Calculated properties

outward diffusion of H at the Si-terminated CoSi2(111) surface, 2.0 H atoms/nm², from its most stable site up to 2.58 Å deep to that on the surface, no tunneling by RPBE + harmonic transition-state theory on rescaled rev-vdW-DF2 geometries and vibrations (remark: not checked against measurements; the thin clean slab is slightly more stable with its upper planes slid) -> log₁₀ rate constant (s⁻¹) at 200 °C 11.8, log₁₀ rate constant (s⁻¹) at 300 °C 12.0, log₁₀ rate constant (s⁻¹) at 400 °C 12.2
Si dangling bond with two Ge back bonds and one O back bond near the interface between a HfO₂/SiO₂ stack and Si₀.₇₅Ge₀.₂₅(001) strained to the Si lattice constant, 0.4 Å into the Si0.75Ge0.25 from interface 4, the lower (001) face of Si0.75Ge0.25 against SiO2, total charge 0, reaction: Si• + NH3 → Si-NH2 + H by LC-ωPBE (remark: one path at one site in one model; the bonds that change differ from those named; the released atom ends up bonded, not free; a doubtful saddle; no saddle lies above both ends; not checked against measurements) -> apparent activation energy relative to the separated neutral dangling bond and gas-phase NH₃ 0.27 eV
L10 TiIr, r2SCAN lattice parameters and atomic positions by r2SCAN + SOC (remark: the lattice has imaginary phonons at 295 K in one or more functionals) -> ballistic conductance per unit area across the (001) plane 1.18 ×10¹⁵ S/m², ballistic conductance per unit area across the (100) plane 0.931 ×10¹⁵ S/m², ballistic conductance per unit area across the (110) plane 0.947 ×10¹⁵ S/m², ballistic conductance per unit area across the (101) plane 1.15 ×10¹⁵ S/m², ballistic conductance per unit area across the (111) plane 1.11 ×10¹⁵ S/m²
MoCl₅ on Si₀.₅Ge₀.₅(100)-(2×1):H, one H on every dimer atom, adsorbed without dissociation, 0.82/nm² by rev-vdW-DF2//r2SCAN+rVV10 (remark: not checked against measurements; one random arrangement of the alloy; a bond of the surface opens) -> adsorption energy (negative if bound) -0.79 eV
AlCl* + H* → Al* + HCl* on Al/Ir-terminated IrAl(110) by harmonic transition-state theory on rev-vdW-DF2 (remark: this method missed its lab check on barriers) -> log10 of the forward rate constant in s⁻¹ at 200 °C, per site at unit coverages -12.8, log10 of the forward rate constant in s⁻¹ at 300 °C, per site at unit coverages -8.3, log10 of the forward rate constant in s⁻¹ at 400 °C, per site at unit coverages -5.2, base-10 logarithm of the per-site reverse rate constant in s⁻¹ at 300 °C and unit coverages 12.3
a-GaZnO (Ga:Zn = 1:2), O atom (bonded to 1 Ga and 2 Zn at 1.82 to 1.92 Å), defect-free quenched configuration #1 by r2SCAN (remark: such values missed their lab check; a learned potential made the glass) -> ¹⁷O quadrupolar coupling constant C_Q 4.99 MHz, η (EFG) 0.87
isolated system of two neutral bismuth atoms, most stable electronic state found within the spin-unrestricted approach by scalar-relativistic r2SCAN -> net number of unpaired spins at a separation of 2 Å 0.00, net number of unpaired spins at a separation of 2.2 Å 0.00, net number of unpaired spins at a separation of 2.4 Å 0.00
three-step Ir(MeCp)(COD)/CH₃CH₂I/H₂ process for thermal ALD of Ir on Ir(111), doses: 10 Pa for 2 s then 100 Pa for 10 s then 100 Pa for 10 s, with 5 s purges, cod: 1,5-cyclooctadiene by a mean-field microkinetic model on r2SCAN+rVV10//rev-vdW-DF2 (worse than guessing on published processes) (remark: this model missed its lab check; the model has no sink for the precursor's carbon, so any that stays limits growth; no growth of Ir; that may be false, as this functional puts deposition too far uphill) -> net number of Ir atoms deposited per unit area per cycle at 100 °C 0.00 atoms/nm², net number of Ir atoms deposited per unit area per cycle at 200 °C 0.00 atoms/nm²
amorphous 4:1:1 indium-gallium-zinc oxide, H that isn't a hydroxyl's at interstitial H (charge 0; with a neutral H atom or a hole on O) by LAK on r2SCAN geometries (remark: a learned potential made the glass; such forms are almost never the stable ones; most sites ionize in HSE06) -> mean value of the isotropic ¹H hyperfine parameter over 5 sites 966 MHz, minimum isotropic ¹H hyperfine coupling constant over 5 sites 829 MHz, max. a_iso(¹H) over 5 sites 1127 MHz, spread (1 s.d.) of the isotropic hyperfine constant a_iso of ¹H among 5 sites 122 MHz
β-Si₃N₄, Mg–Ti defect pair (Mg_Si–Ti_Si), charge -2, C1 symmetry, local vibrational mode: the highest of 4, mostly of atoms other than the defect's Mg by r2SCAN -> ω_harm 1205 cm^-1, harmonic vibrational frequency with one ¹⁴N atom 1.94 Å from the defect's Mg replaced by ¹⁵N 1175 cm^-1
clean AlAs(110), band of the skeletal bend at C bonded to As and three C (mixed with the rock of CH3 bonded to C; the 3rd highest in wavenumber of 3 such; 2 modes per cell) at the reacting site after the step AsH2C(CH3)3(g) → AsHC(CH3)3* + H* (at two bonded surface atoms (bare Al and bare As)), 1.4 nm² cell by PBEsol (remark: the product may have lower forms) -> harmonic band position averaged over modes with intensities as weights 367 cm^-1
the reaction CH2OH* → HCHO* + H* on Si-terminated Mo5Si3(110) by r2SCAN+rVV10//rev-vdW-DF2 (remark: the same calculation in rev-vdW-DF2 missed its lab check) -> activation energy from the adsorbed reactant 0.78 eV
reaction MoCp(CO)2(NO)* + O* → Mo(cyclo[CCHCHCHCH])(CO)2(NO)* + OH* on Mo(110) by harmonic transition-state theory on optB88-vdW//rev-vdW-DF2 (remark: the same calculation in rev-vdW-DF2 missed its lab check on barriers; a much lower path may exist; further bonds break past the saddle) -> log10 of the forward rate constant in s⁻¹ at 200 °C, per site at unit coverages -13.0, log10 of the forward rate constant in s⁻¹ at 300 °C, per site at unit coverages -8.4, log10 of the forward rate constant in s⁻¹ at 400 °C, per site at unit coverages -5.1
a-Al₂O₃ (7.2 OH/nm²), reaction O-H* + MoO2Cl2 → O-MoO2Cl* + HCl at a full inhibitor layer of 1,2-ethanedithiol (bound by ethanedithiol + OH* → C2H5S2* + H2O; 2.7 per nm²), simulation cell cross-section 1.11 nm² by r2SCAN+rVV10 (remark: one patch of a glass that a learned potential made; the slab has a lower form) -> reacting H–Cl bond distance at the saddle point 1.42 Å, reacting Mo–O bond distance at the saddle point 1.92 Å, reacting O–H bond distance at the saddle point 1.46 Å, reacting Mo–Cl bond distance at the saddle point 2.74 Å
Pd2Sb in Cmc21, r2SCAN structure, axes a < c < b by LAK -> (ρ₀λ)_a, constant mean free path 25.6 ×10⁻¹⁶ Ω m², ρλ along the b axis at constant λ 28.6 ×10⁻¹⁶ Ω m², c-axis ρ₀λ figure of merit in the constant-mean-free-path approximation 30.8 ×10⁻¹⁶ Ω m², ratio λ/⟨σ⟩ of mean free path to direction-averaged conductivity (constant λ) 28.2 ×10⁻¹⁶ Ω m²
sinoite (Si₂N₂O), F-for-O substitution (F_O), defect charge of -1 by r2SCAN (remark: such values missed their lab check) -> O 1s EB(defective) − EB(pristine) in the initial-state picture for an atom 3.4 Å from the defect centre -0.72 eV, N 1s binding energy shift from the defect-free crystal in the initial-state approximation, for one atom 3.4 Å from the defect centre (lower value of 2 site types at this distance) -0.73 eV, initial-state chemical shift of the nitrogen 1s binding energy, referenced to the perfect lattice, for the atom with the higher value of 2 distinct kinds lying 3.4 Å from the centre of the defect -0.58 eV, N 1s EB(defective) − EB(pristine) in the initial-state picture for an atom 3.6 Å from the defect centre -0.60 eV